With r2SCAN, we obtain for BaNiSi₂ (space group Pmmn) a volume-normalised absorption cross-section of a small spherical particle in water over 400–700 nm of 15 μm²/μm³ and a volume-normalised absorption cross-section of a small spherical particle in water over 700–1350 nm of 7.0 μm²/μm³. Calculations on La₂Au₅Si₃ (space group Ibam) with r2SCAN yield a volume-normalised absorption cross-section of a small spherical particle in water over 400–700 nm of 21 μm²/μm³ and a volume-normalised absorption cross-section of a small spherical particle in water over 700–1350 nm of 6.9 μm²/μm³. Calculations on Sn₃Bi (space group Immm) with r2SCAN+rVV10 yield a volume-normalised absorption cross-section of a small spherical particle in water over 400–700 nm of 5.0 μm²/μm³ and a volume-normalised absorption cross-section of a small spherical particle in water over 700–1350 nm of 1.3 μm²/μm³. With r2SCAN, we obtain for MgGa6Sn (space group Amm2) a volume-normalised absorption cross-section of a small spherical particle in water over 400–700 nm of 3.4 μm²/μm³ and a volume-normalised absorption cross-section of a small spherical particle in water over 700–1350 nm of 0.96 μm²/μm³. Calculations on MgInSn (space group I4mm) with r2SCAN yield a volume-normalised absorption cross-section of a small spherical particle in water over 400–700 nm of 4.5 μm²/μm³ and a volume-normalised absorption cross-section of a small spherical particle in water over 700–1350 nm of 1.3 μm²/μm³. Calculations on Ni₅Cu₂Sb (space group I4/mmm) with r2SCAN yield a volume-normalised absorption cross-section of a small spherical particle in water over 400–700 nm of 20 μm²/μm³ and a volume-normalised absorption cross-section of a small spherical particle in water over 700–1350 nm of 4.0 μm²/μm³. Calculations on Ba₂Ag₃ZnBi₄ (space group P4̄m2) with r2SCAN+rVV10 yield a volume-normalised absorption cross-section of a small spherical particle in water over 400–700 nm of 14 μm²/μm³ and a volume-normalised absorption cross-section of a small spherical particle in water over 700–1350 nm of 7.3 μm²/μm³. Calculations on AcPdSi₃ (space group I4mm) with r2SCAN yield a volume-normalised absorption cross-section of a small spherical particle in water over 400–700 nm of 11 μm²/μm³ and a volume-normalised absorption cross-section of a small spherical particle in water over 700–1350 nm of 5.2 μm²/μm³.